Relaxed structures from a DFT study of a Ge vacancy near the interface of HfO2 on Ge(001)

They can include metastable forms and reference structures, such as a clean host or a free molecule. Learned potentials proposed many of the starting structures, and made any amorphous part.

A periodic cell (Ge87H4Hf37O86, charge -2), relaxed in HSE06:
214
Lattice="11.3521 0 0 0 11.3521 0 -0.0988 -0.4446 27.7928" pbc="T T T"
Ge 0.39 2.457 0.506
Ge 8.165 5.523 0.522
Ge 5.878 7.949 0.505
Ge 11.093 8.799 0.473
Ge 2.697 0.074 0.607
Ge 5.119 3.237 0.692
Ge 3.317 5.017 0.704
Ge 8.799 11.313 0.696
Ge 9.831 7.024 1.691
Ge 7.089 9.796 1.718
Ge 4.224 1.375 1.98
Ge 1.486 4.081 1.992
Ge 4.239 6.893 1.989
Ge 1.323 9.92 1.977
Ge 10.131 1.395 2.098
Ge 6.957 4.104 2.058
Ge 11.3 5.605 3.18
Ge 5.692 11.209 3.235
Ge 2.805 8.434 3.281
Ge 8.489 8.418 3.254
Ge 8.504 2.733 3.376
Ge 2.796 2.672 3.508
Ge 5.649 5.571 3.513
Ge 0.07 11.276 3.565
Ge 7.018 1.327 4.735
Ge 9.923 4.225 4.73
Ge 1.37 6.982 4.668
Ge 4.179 9.913 4.725
Ge 7.103 7.05 4.784
Ge 9.882 9.803 4.762
Ge 4.285 4.057 4.89
Ge 1.524 1.26 5.018
Ge 8.457 -0.082 6.124
Ge 2.799 5.563 6.119
Ge -0.001 8.407 6.145
Ge 5.615 8.47 6.126
Ge -0.008 2.772 6.192
Ge 8.483 5.596 6.197
Ge 5.393 2.365 6.397
Ge 3.23 0.134 6.487
Ge 6.975 4.058 7.433
Ge 1.488 9.894 7.438
Ge 4.191 7.016 7.54
Ge 9.874 1.338 7.568
Ge 1.488 4.122 7.607
Ge 9.92 7.027 7.579
Ge 6.96 9.963 7.551
Ge 0.005 -0.117 8.898
Ge 5.435 0.112 8.889
Ge 3.048 2.59 8.916
Ge 5.625 5.543 8.892
Ge 8.448 2.796 8.951
Ge 0.003 5.582 9.024
Ge 2.751 8.427 8.956
Ge 8.47 8.525 8.992
Ge 1.415 1.336 10.278
Ge 7.03 1.349 10.343
Ge 7.031 7.014 10.264
Ge 4.192 9.867 10.318
Ge 9.935 4.147 10.392
Ge 4.203 4.198 10.406
Ge 9.945 9.906 10.434
Ge 1.358 7.038 10.451
Ge 2.751 -0.094 11.738
Ge 8.507 5.684 11.695
Ge 5.619 8.398 11.705
Ge 8.547 0.036 11.825
Ge 0.02 2.675 11.786
Ge 5.662 2.779 11.792
Ge 2.727 5.579 11.859
Ge -0.021 8.477 11.943
Ge 7.037 9.916 13.028
Ge 4.137 1.367 13.13
Ge 7.263 4.108 13.082
Ge 4.187 6.995 13.2
Ge 1.315 4.134 13.277
Ge 9.871 7.008 13.302
Ge 1.445 9.928 13.34
Ge 10.016 1.342 13.391
Ge 5.9 5.656 14.278
Ge 5.489 -0.172 14.401
Ge 9.082 3.303 14.548
Ge 10.791 5.096 14.488
Ge 8.178 8.38 14.52
Ge 3.171 8.742 14.612
Ge 2.603 2.528 14.673
O 6.772 7.227 14.694
Ge 0.235 0.083 14.911
O 4.37 10.01 15.216
H 6.304 0.48 15.539
O 1.456 1.337 15.525
H 11.234 5.362 15.914
O 5.874 5.203 15.995
O 3.489 2.827 16.135
O 8.633 3.042 16.244
O 2.614 8.44 16.226
O 7.985 8.821 16.236
O 3.013 5.613 16.366
O 10.883 10.781 16.357
O 8.469 5.947 16.673
Hf 6.584 7.117 16.834
O 0.043 7.886 16.995
O 4.972 8.073 17.187
O 4.321 0.547 17.343
Hf 7.47 4.181 17.449
Hf 1.837 6.89 17.418
O 8.098 0.493 17.518
O 5.761 3.021 17.5
Hf 4.023 9.81 17.527
O 2.083 10.645 17.511
Hf 3.967 4.379 17.553
Hf 2.415 1.304 17.702
O 0.261 5.624 17.913
Hf 6.209 1.1 17.964
Hf 0.256 9.689 18.032
O 2.2 3.318 18.135
Hf 9.835 6.689 18.159
Hf 8.174 9.812 18.156
O 6.103 10.292 18.181
O 5.829 5.617 18.349
O 7.579 7.717 18.519
O 0.483 1.209 18.58
Hf 9.727 1.532 18.558
O 9.848 8.604 18.735
O 2.797 5.659 18.9
O 1.866 8.305 18.885
O 9.849 10.879 18.926
O 8.023 2.717 18.958
O 10.445 3.47 18.974
O 8.312 5.254 18.954
Hf 0.893 4.263 19.295
O 3.947 9.875 19.548
O 2.877 1.128 19.757
O 5.736 0.974 19.859
O 4.248 3.76 19.892
Hf 6.767 6.448 19.912
O 0.67 10.223 20.018
O 7.717 10.186 20.133
O 10.234 6.135 20.168
Hf 9.056 4.041 20.46
O 5.956 8.169 20.516
O 10.043 1.398 20.633
Hf 5.717 10.248 20.563
Hf 0.997 0.847 20.656
Hf 2.421 9.106 20.729
O 1.23 2.872 20.834
Hf 4.421 2.086 20.915
Hf 3.395 5.435 20.855
O 1.242 5.437 21.01
Hf 9.504 10.454 21.027
O 7.84 5.46 21.314
O 3.344 7.36 21.335
O 5.36 5.789 21.466
O 10.443 3.945 21.929
Hf 10.983 6.737 21.937
O 9.528 8.61 21.905
O 8.051 3.049 22.034
O 4.184 9.569 22.015
O 2.024 10.84 21.988
O 0.89 8.321 22.102
O 5.426 0.339 22.231
O 10.93 -0.126 22.344
O 8.36 0.192 22.394
Hf 5.16 7.778 22.398
O 3.204 1.755 22.482
O 5.337 3.149 22.536
O 3.035 4.396 22.541
Hf 1.011 3.895 22.631
Hf 6.765 4.525 22.747
O 6.753 9.243 22.732
Hf 9.655 1.887 22.776
Hf 3.646 -0.116 23.3
O 0.337 2.075 23.418
O 9.54 6.445 23.358
O 6.758 6.738 23.351
Hf 0.618 9.871 23.429
O 0.662 5.733 23.511
Hf 8.382 8.204 23.643
Hf 6.786 -0.203 23.767
Hf 3.843 3.226 23.994
O 4.602 7.512 24.322
O 2.46 9.837 24.268
O 9.486 3.39 24.431
O 10.362 9.045 24.423
O 9.414 0.951 24.643
O 5.006 10.454 24.627
O 1.857 3.692 24.678
O 7.337 4.643 24.679
O 6.839 1.581 24.821
O 4.832 4.749 24.823
O 3.1 1.403 24.914
O 8.012 9.899 24.882
O 0.348 -0.18 25.13
Hf 9.317 5.38 25.069
Hf 1.121 1.706 25.261
Hf 6.069 6.321 25.285
O 8.118 7.036 25.45
Hf 1.436 5.718 25.462
Hf 3.658 8.857 25.581
Hf 9.771 10.582 25.607
Hf 8.382 2.323 25.741
O 2.183 7.512 25.693
O 10.97 5.718 26.129
O 11.12 2.406 26.662
O 5.215 7.809 26.663
O 8.6 4.12 26.924
O 8.577 0.537 27.016
O 2.525 4.949 26.961
H 0.319 7.978 26.957
H 5.49 2.406 27.066
O 3.341 9.972 27.213
O 1.568 0.899 27.576
O 6.707 6.066 27.587
O 9.889 9.726 27.591

A periodic cell (Ge87H4Hf37O86, charge -3, net moment 1 μB), relaxed in HSE06:
214
Lattice="11.3521 0 0 0 11.3521 0 -0.0988 -0.4446 27.7928" pbc="T T T"
Ge 0.377 2.461 0.509
Ge 8.156 5.521 0.526
Ge 5.874 7.947 0.509
Ge 11.091 8.798 0.492
Ge 2.691 0.084 0.608
Ge 5.106 3.24 0.699
Ge 3.307 5.024 0.714
Ge 8.797 11.309 0.702
Ge 9.821 7.024 1.7
Ge 7.083 9.795 1.724
Ge 4.215 1.378 1.992
Ge 1.472 4.087 1.994
Ge 4.234 6.897 2
Ge 1.325 9.93 1.986
Ge 10.121 1.398 2.104
Ge 6.945 4.101 2.065
Ge 11.289 5.61 3.191
Ge 5.687 11.21 3.247
Ge 2.808 8.449 3.299
Ge 8.482 8.417 3.266
Ge 8.487 2.729 3.389
Ge 2.779 2.679 3.513
Ge 5.636 5.565 3.525
Ge 0.066 11.285 3.572
Ge 9.908 4.224 4.736
Ge 1.367 6.992 4.675
Ge 7.005 1.32 4.762
Ge 7.091 7.046 4.793
Ge 9.883 9.806 4.769
Ge 4.184 9.925 4.755
Ge 4.267 4.055 4.909
Ge 1.51 1.272 5.032
Ge 8.456 -0.095 6.136
Ge 2.778 5.566 6.128
Ge 5.625 8.471 6.142
Ge -0.018 2.792 6.199
Ge 8.472 5.593 6.206
Ge -0.002 8.412 6.154
Ge 5.359 2.355 6.426
Ge 3.219 0.17 6.505
Ge 6.963 4.051 7.449
Ge 4.188 7.014 7.542
Ge 1.49 9.903 7.453
Ge 9.873 1.339 7.57
Ge 1.453 4.154 7.636
Ge 9.917 7.024 7.592
Ge 7.001 9.925 7.586
Ge 5.475 0.102 8.828
Ge 3.056 2.581 8.786
Ge 0.008 -0.107 8.912
Ge 5.613 5.537 8.906
Ge 8.445 2.787 8.963
Ge -0.01 5.596 9.018
Ge 2.764 8.435 8.966
Ge 8.487 8.504 8.992
Ge 1.441 1.373 10.248
Ge 7.036 1.316 10.341
Ge 7.032 7.008 10.271
Ge 4.233 9.878 10.303
Ge 9.936 4.149 10.394
Ge 4.165 4.164 10.373
Ge 9.948 9.902 10.44
Ge 1.361 7.039 10.452
Ge 2.768 -0.081 11.701
Ge 8.505 5.675 11.695
Ge 5.609 8.393 11.703
Ge 8.556 0.04 11.831
Ge 0.026 2.663 11.773
Ge 5.655 2.767 11.761
Ge 2.737 5.567 11.847
Ge -0.014 8.476 11.938
Ge 7.039 9.912 13.023
Ge 4.141 1.366 13.124
Ge 7.254 4.093 13.074
Ge 4.186 6.986 13.201
Ge 1.313 4.13 13.268
Ge 9.873 7.006 13.296
Ge 1.463 9.94 13.318
Ge 10.027 1.341 13.393
Ge 5.898 5.646 14.275
Ge 5.491 -0.175 14.395
Ge 9.082 3.297 14.544
Ge 10.79 5.09 14.479
Ge 8.178 8.377 14.511
Ge 3.174 8.743 14.603
Ge 2.609 2.53 14.664
O 6.772 7.22 14.699
Ge 0.246 0.083 14.899
O 4.376 10.006 15.225
H 6.299 0.481 15.541
O 1.47 1.332 15.533
H 11.224 5.359 15.907
O 5.88 5.199 16.001
O 3.487 2.829 16.14
O 2.612 8.442 16.224
O 7.983 8.817 16.237
O 8.642 3.043 16.253
O 3.016 5.615 16.37
O 10.896 10.776 16.35
O 8.469 5.948 16.679
Hf 6.585 7.116 16.83
O 0.041 7.886 16.999
O 4.969 8.064 17.201
O 4.319 0.544 17.34
Hf 7.474 4.182 17.444
Hf 1.839 6.893 17.416
O 8.095 0.493 17.512
O 5.765 3.019 17.502
Hf 4.019 9.805 17.517
O 2.083 10.645 17.52
Hf 3.971 4.38 17.551
Hf 2.415 1.308 17.679
O 0.263 5.627 17.92
Hf 6.205 1.095 17.951
Hf 0.254 9.692 18.023
O 2.205 3.318 18.14
Hf 8.174 9.81 18.148
Hf 9.835 6.692 18.16
O 6.104 10.288 18.183
O 5.827 5.614 18.355
Hf 9.725 1.535 18.547
O 7.582 7.715 18.52
O 0.486 1.213 18.574
O 9.848 8.606 18.741
O 2.799 5.66 18.902
O 1.867 8.306 18.885
O 9.85 10.883 18.91
O 8.028 2.716 18.963
O 10.448 3.47 18.976
O 8.313 5.252 18.955
Hf 0.896 4.264 19.295
O 3.948 9.875 19.544
O 2.879 1.131 19.752
O 5.737 0.974 19.851
O 4.251 3.761 19.896
Hf 6.769 6.447 19.91
O 0.657 10.221 20.019
O 7.724 10.188 20.13
O 10.233 6.138 20.172
Hf 9.055 4.036 20.459
O 5.96 8.17 20.514
Hf 1.004 0.849 20.642
O 10.046 1.391 20.625
Hf 5.72 10.248 20.553
Hf 2.423 9.108 20.725
O 1.23 2.872 20.837
Hf 4.422 2.084 20.91
Hf 3.396 5.436 20.856
O 1.243 5.437 21.01
Hf 9.517 10.453 21.014
O 7.84 5.456 21.313
O 3.346 7.362 21.334
O 5.36 5.79 21.468
O 10.443 3.937 21.93
Hf 10.984 6.739 21.938
O 9.534 8.611 21.903
O 8.052 3.046 22.035
O 4.189 9.571 22.01
O 2.028 10.842 21.98
O 0.894 8.322 22.102
O 5.432 0.34 22.224
O 10.932 -0.123 22.344
O 8.367 0.189 22.389
Hf 5.164 7.781 22.396
O 3.207 1.755 22.479
O 5.337 3.149 22.536
O 3.034 4.396 22.541
Hf 1.01 3.893 22.635
Hf 6.765 4.526 22.747
O 6.757 9.244 22.73
Hf 9.659 1.883 22.777
Hf 3.651 -0.115 23.296
O 6.761 6.742 23.349
O 0.338 2.076 23.427
O 9.542 6.444 23.359
Hf 0.621 9.875 23.426
O 0.664 5.732 23.51
Hf 8.385 8.205 23.641
Hf 6.794 -0.2 23.762
Hf 3.843 3.227 23.994
O 4.606 7.517 24.32
O 2.465 9.839 24.26
O 9.483 3.389 24.432
O 10.367 9.044 24.421
O 9.424 0.946 24.642
O 5.011 10.459 24.622
O 1.859 3.693 24.681
O 7.334 4.65 24.676
O 6.853 1.579 24.82
O 4.831 4.754 24.817
O 3.103 1.404 24.911
O 8.017 9.9 24.878
O 0.354 -0.184 25.132
Hf 9.313 5.378 25.073
Hf 1.123 1.703 25.272
Hf 6.069 6.325 25.287
O 8.119 7.04 25.448
Hf 1.438 5.719 25.465
Hf 3.658 8.861 25.584
Hf 9.777 10.578 25.612
Hf 8.397 2.314 25.75
O 2.185 7.515 25.684
O 10.97 5.715 26.124
O 11.104 2.4 26.657
O 5.21 7.812 26.664
O 8.596 4.12 26.922
O 8.58 0.53 27.013
O 2.524 4.96 26.964
H 0.316 7.971 26.977
H 5.472 2.413 27.07
O 3.328 9.985 27.201
O 1.565 0.912 27.568
O 6.7 6.063 27.578
O 9.891 9.725 27.592

A periodic cell (Ge87H4Hf37O86, charge -4), relaxed in HSE06:
214
Lattice="11.3521 0 0 0 11.3521 0 -0.0988 -0.4446 27.7928" pbc="T T T"
Ge 0.356 2.466 0.513
Ge 8.144 5.518 0.533
Ge 5.868 7.945 0.517
Ge 11.088 8.797 0.512
Ge 2.681 0.095 0.61
Ge 5.089 3.245 0.71
Ge 3.293 5.032 0.727
Ge 8.792 11.302 0.71
Ge 9.807 7.026 1.712
Ge 7.071 9.795 1.735
Ge 4.202 1.382 2.006
Ge 1.451 4.093 1.996
Ge 4.223 6.907 2.01
Ge 1.321 9.942 2
Ge 10.102 1.402 2.112
Ge 6.929 4.1 2.077
Ge 11.274 5.615 3.203
Ge 8.47 8.417 3.281
Ge 2.809 8.467 3.321
Ge 5.678 11.215 3.264
Ge 8.46 2.721 3.411
Ge 2.758 2.687 3.521
Ge 5.618 5.566 3.538
Ge 0.054 -0.058 3.583
Ge 9.887 4.225 4.741
Ge 1.359 7.003 4.68
Ge 6.979 1.315 4.804
Ge 7.074 7.046 4.807
Ge 9.876 9.811 4.78
Ge 4.185 9.941 4.792
Ge 4.248 4.056 4.927
Ge 1.49 1.284 5.044
Ge 2.755 5.572 6.133
Ge 11.317 2.809 6.205
Ge 8.456 5.589 6.215
Ge -0.008 8.418 6.164
Ge 5.639 8.482 6.169
Ge 8.44 11.239 6.157
Ge 3.2 0.209 6.531
Ge 5.301 2.347 6.476
Ge 6.949 4.04 7.466
Ge 4.183 7.014 7.543
Ge 1.49 9.906 7.471
Ge 9.865 1.338 7.571
Ge 9.911 7.02 7.605
Ge 1.418 4.18 7.657
Ge 7.019 9.906 7.65
Ge 5.463 0.142 8.732
Ge 3.047 2.588 8.67
Ge 0.005 -0.102 8.923
Ge 5.604 5.535 8.916
Ge 8.435 2.772 8.98
Ge -0.024 5.606 9.013
Ge 2.779 8.443 8.981
Ge 8.502 8.482 8.993
Ge 1.466 1.392 10.218
Ge 7.032 1.261 10.33
Ge 4.145 4.13 10.343
Ge 7.036 6.998 10.281
Ge 4.288 9.895 10.277
Ge 9.937 4.143 10.395
Ge 9.952 9.893 10.449
Ge 1.367 7.035 10.45
Ge 2.791 -0.08 11.666
Ge 5.657 2.744 11.733
Ge 8.504 5.659 11.698
Ge 5.602 8.387 11.7
Ge 8.566 0.041 11.836
Ge 0.039 2.649 11.761
Ge 2.749 5.55 11.833
Ge -0.003 8.47 11.935
Ge 7.042 9.906 13.019
Ge 4.145 1.36 13.117
Ge 7.25 4.071 13.073
Ge 4.19 6.973 13.198
Ge 1.315 4.124 13.26
Ge 9.875 7.001 13.292
Ge 1.481 9.947 13.299
Ge 10.041 1.333 13.393
Ge 5.9 5.633 14.273
Ge 5.494 -0.182 14.39
Ge 9.089 3.286 14.544
Ge 10.793 5.083 14.471
Ge 8.178 8.372 14.506
Ge 3.179 8.737 14.595
Ge 2.619 2.527 14.656
O 6.774 7.209 14.705
Ge 0.259 0.079 14.889
O 4.384 9.997 15.234
H 6.292 0.48 15.545
O 1.486 1.325 15.542
H 11.227 5.359 15.898
O 5.887 5.192 16.009
O 3.489 2.828 16.144
O 2.613 8.44 16.223
O 7.981 8.81 16.241
O 8.66 3.04 16.266
O 10.91 10.769 16.346
O 3.019 5.613 16.376
O 8.47 5.946 16.687
Hf 6.586 7.113 16.828
O 0.039 7.882 17.005
O 4.967 8.051 17.217
O 4.317 0.537 17.337
Hf 7.481 4.18 17.441
Hf 1.842 6.891 17.417
O 8.093 0.491 17.51
O 5.771 3.013 17.506
Hf 4.017 9.795 17.509
O 2.085 10.642 17.529
Hf 3.978 4.377 17.55
Hf 2.416 1.309 17.662
Hf 6.201 1.087 17.942
O 0.267 5.629 17.933
Hf 0.253 9.692 18.018
O 2.212 3.315 18.146
Hf 8.174 9.806 18.143
Hf 9.836 6.691 18.164
O 6.105 10.281 18.184
O 5.826 5.608 18.363
Hf 9.725 1.538 18.539
O 7.585 7.711 18.523
O 0.489 1.216 18.57
O 9.849 8.606 18.749
O 2.802 5.658 18.906
O 1.87 8.303 18.887
O 9.852 10.884 18.898
O 8.035 2.715 18.971
O 10.452 3.47 18.98
O 8.315 5.247 18.958
Hf 0.902 4.26 19.297
O 3.95 9.872 19.543
O 5.738 0.971 19.845
O 2.882 1.131 19.752
O 4.254 3.76 19.903
Hf 6.77 6.444 19.909
O 0.648 10.218 20.021
O 7.729 10.188 20.128
O 10.229 6.14 20.18
Hf 9.054 4.031 20.461
O 5.962 8.168 20.515
Hf 5.724 10.246 20.548
Hf 1.009 0.849 20.632
O 10.048 1.384 20.621
Hf 2.426 9.108 20.723
O 1.231 2.869 20.843
Hf 4.424 2.079 20.908
Hf 3.397 5.435 20.859
O 1.242 5.435 21.012
Hf 9.527 10.453 21.004
O 7.839 5.452 21.315
O 3.347 7.363 21.336
O 5.36 5.79 21.473
O 10.443 3.927 21.933
Hf 10.985 6.741 21.942
O 9.539 8.611 21.904
O 8.051 3.043 22.038
O 4.193 9.573 22.008
O 2.031 10.842 21.976
O 0.897 8.322 22.103
O 5.436 0.341 22.222
O 10.934 -0.122 22.346
O 8.371 0.187 22.387
Hf 5.167 7.782 22.398
O 3.211 1.754 22.48
O 5.338 3.147 22.54
O 3.032 4.394 22.544
Hf 1.008 3.89 22.64
O 6.76 9.245 22.731
Hf 9.662 1.879 22.779
Hf 6.764 4.525 22.75
Hf 3.655 -0.115 23.294
O 6.763 6.746 23.349
O 0.338 2.076 23.438
O 9.543 6.441 23.362
Hf 0.623 9.876 23.426
O 0.666 5.731 23.51
Hf 8.386 8.205 23.641
Hf 6.801 -0.198 23.761
Hf 3.841 3.227 23.996
O 4.607 7.522 24.321
O 2.47 9.838 24.254
O 9.48 3.389 24.434
O 10.372 9.041 24.422
O 9.435 0.939 24.642
O 5.016 10.464 24.621
O 1.859 3.692 24.688
O 7.33 4.659 24.675
O 6.871 1.576 24.826
O 4.828 4.757 24.815
O 3.103 1.403 24.911
O 8.022 9.899 24.877
O 0.36 -0.189 25.136
Hf 9.307 5.376 25.08
Hf 1.122 1.699 25.285
Hf 6.067 6.329 25.292
O 8.118 7.044 25.449
Hf 1.438 5.72 25.469
Hf 3.657 8.864 25.59
Hf 9.781 10.572 25.619
O 2.185 7.518 25.68
Hf 8.417 2.303 25.763
O 10.969 5.712 26.123
O 11.076 2.388 26.653
O 5.206 7.816 26.667
O 8.589 4.12 26.923
O 8.582 0.52 27.012
O 2.52 4.967 26.967
H 0.315 7.965 26.999
H 5.45 2.423 27.077
O 3.311 10 27.191
O 1.557 0.928 27.562
O 6.689 6.059 27.571
O 9.892 9.722 27.595

A periodic cell (Ge87H4Hf37O86, charge +2), relaxed in HSE06:
214
Lattice="11.3521 0 0 0 11.3521 0 -0.0988 -0.4446 27.7928" pbc="T T T"
Ge 11.121 8.661 0.45
Ge 0.335 2.361 0.494
Ge 5.838 7.869 0.513
Ge 5.101 3.167 0.632
Ge 3.272 4.92 0.632
Ge 8.141 5.454 0.551
Ge 2.651 11.322 0.631
Ge 8.841 11.151 0.704
Ge 9.83 6.937 1.679
Ge 7.075 9.713 1.715
Ge 4.205 1.313 1.924
Ge 1.456 4.016 1.956
Ge 6.916 4.008 2.046
Ge 4.212 6.752 1.985
Ge 1.318 9.806 1.979
Ge 10.08 1.314 2.125
Ge 11.281 5.53 3.155
Ge 2.765 8.299 3.236
Ge 8.479 8.335 3.23
Ge 5.689 11.192 3.184
Ge 2.819 2.633 3.443
Ge 8.452 2.672 3.395
Ge 5.645 5.45 3.54
Ge 0.053 11.161 3.537
Ge 4.278 9.746 4.604
Ge 9.882 4.183 4.704
Ge 1.352 6.902 4.651
Ge 9.866 9.732 4.74
Ge 7.016 1.199 4.775
Ge 7.075 6.993 4.765
Ge 1.406 1.376 4.909
Ge 4.21 3.976 4.944
Ge 2.652 10.976 5.966
Ge 2.793 5.568 6.125
Ge 11.288 8.294 6.098
Ge 8.505 11.199 6.127
Ge 11.269 2.792 6.21
Ge 8.465 5.56 6.163
Ge 5.659 8.427 6.156
Ge 5.572 2.445 6.438
Ge 4.197 7.01 7.532
Ge 9.854 1.328 7.568
Ge 7.042 4.106 7.57
Ge 1.384 4.226 7.562
Ge 9.878 6.98 7.59
Ge 1.324 9.723 7.572
Ge 7.056 9.895 7.553
Ge 5.655 0.172 8.769
Ge -0.032 -0.088 8.925
Ge 5.651 5.616 8.926
Ge 8.533 2.822 9.01
Ge 2.799 2.91 9.046
Ge 0 5.651 9.048
Ge 2.826 8.428 8.99
Ge 8.52 8.511 9.003
Ge 4.258 9.997 10.216
Ge 1.428 1.335 10.275
Ge 7.071 7.07 10.296
Ge 7.088 1.408 10.359
Ge 9.983 4.215 10.426
Ge 4.266 4.282 10.446
Ge 1.382 7.085 10.467
Ge 9.955 9.908 10.46
Ge 2.852 -0.01 11.696
Ge 8.548 5.751 11.716
Ge 5.662 8.521 11.671
Ge 8.569 0.063 11.829
Ge 0.076 2.763 11.797
Ge 5.69 2.809 11.796
Ge 2.75 5.656 11.89
Ge 0.024 8.524 11.96
Ge 4.178 1.434 13.149
Ge 7.281 4.175 13.05
Ge 7.058 9.99 13.063
Ge 4.236 7.105 13.18
Ge 10.052 1.397 13.342
Ge 1.368 4.2 13.302
Ge 9.916 7.065 13.325
Ge 1.533 10.005 13.256
Ge 5.94 5.741 14.258
Ge 5.516 -0.096 14.447
Ge 9.089 3.358 14.504
Ge 10.81 5.136 14.499
Ge 8.224 8.442 14.527
Ge 3.22 8.852 14.602
Ge 2.643 2.595 14.69
O 6.805 7.31 14.669
Ge 0.323 0.163 14.807
O 4.368 10.119 15.231
O 1.466 1.427 15.452
H 6.324 0.57 15.566
H 11.274 5.364 15.931
O 5.904 5.27 15.953
O 3.546 2.883 16.125
O 2.537 8.476 16.122
O 8.58 3.095 16.156
O 8.064 8.895 16.228
O 10.987 10.771 16.189
O 3.076 5.687 16.336
O 8.497 6.023 16.631
Hf 6.597 7.178 16.833
O 0.031 7.986 17.063
O 5.015 8.221 17.125
Hf 7.48 4.242 17.418
Hf 1.911 6.959 17.384
O 4.378 0.635 17.502
O 8.094 0.567 17.543
O 5.766 3.112 17.524
O 2.146 10.744 17.47
Hf 3.982 4.432 17.551
Hf 4.069 9.897 17.698
Hf 2.448 1.384 17.841
O 0.316 5.679 17.752
Hf 0.363 9.812 17.923
Hf 6.267 1.23 18.121
O 2.195 3.401 18.116
Hf 9.889 6.747 18.116
Hf 8.152 9.893 18.141
O 5.849 5.719 18.31
O 6.176 10.382 18.303
O 7.625 7.793 18.488
O 0.501 1.218 18.619
Hf 9.742 1.559 18.604
O 9.952 10.855 18.675
O 2.115 8.465 18.769
O 8.003 2.759 18.909
O 10.448 3.51 18.865
O 8.32 5.313 18.918
O 2.829 5.727 18.875
O 9.95 8.571 19.014
Hf 0.857 4.393 19.252
O 4.065 10 19.689
O 2.844 1.164 19.843
O 4.249 3.745 19.922
Hf 6.801 6.52 19.906
O 5.834 1.021 20.026
O 10.38 6.024 19.998
O 0.653 10.237 19.978
O 7.956 10.217 20.189
Hf 9.118 4.117 20.401
O 6.007 8.231 20.543
O 10.035 1.531 20.628
Hf 2.474 9.14 20.724
Hf 9.89 9.841 20.681
Hf 0.928 0.929 20.752
O 1.165 2.944 20.756
Hf 3.412 5.431 20.841
Hf 5.906 10.308 20.753
Hf 4.423 2.093 21.012
O 1.317 5.463 20.985
O 7.905 5.546 21.281
O 3.352 7.383 21.289
O 5.388 5.807 21.415
O 9.401 8.263 21.829
O 10.477 4.362 21.895
Hf 10.882 6.581 21.927
O 0.749 8.308 21.932
O 8.104 3.128 21.964
O 1.918 10.847 22.027
O 4.14 9.573 22.081
O 10.697 10.964 22.211
O 5.318 0.358 22.377
Hf 5.12 7.796 22.39
O 3.13 1.774 22.509
O 8.028 0.374 22.591
O 5.317 3.179 22.626
Hf 0.981 3.923 22.555
O 3.023 4.425 22.569
Hf 9.428 1.682 22.681
Hf 6.793 4.55 22.675
O 6.69 9.291 22.741
O 0.263 1.955 23.108
O 6.702 6.74 23.34
Hf 3.54 -0.138 23.356
Hf 0.563 9.757 23.364
O 0.714 5.798 23.493
O 9.496 6.375 23.453
Hf 8.325 8.134 23.658
Hf 6.677 -0.211 23.946
Hf 3.742 3.24 24.029
O 2.404 9.666 24.207
O 4.547 7.475 24.321
O 9.457 3.34 24.447
O 10.3 8.941 24.363
O 1.669 3.634 24.604
O 7.238 4.644 24.621
O 9.565 0.885 24.684
O 4.856 10.437 24.739
O 2.864 1.358 24.905
O 7.988 9.848 24.916
Hf 0.879 1.665 25.036
O 4.677 4.71 24.991
O 0.358 -0.312 25.065
O 6.912 1.495 25.081
Hf 9.217 5.322 25.103
Hf 5.981 6.264 25.262
Hf 1.35 5.68 25.434
O 8.019 6.998 25.483
Hf 3.586 8.795 25.582
Hf 9.782 10.463 25.587
Hf 8.542 2.215 25.832
O 2.116 7.446 25.801
O 10.9 5.674 26.136
O 11.005 2.263 26.667
O 5.149 7.718 26.698
O 2.421 4.796 26.93
H 5.49 2.309 27.029
O 8.551 4.052 26.962
H 0.462 7.874 26.985
O 8.665 0.392 27.07
O 3.31 9.878 27.263
O 9.917 9.57 27.609
O 1.437 0.728 27.692
O 6.691 6.003 27.665
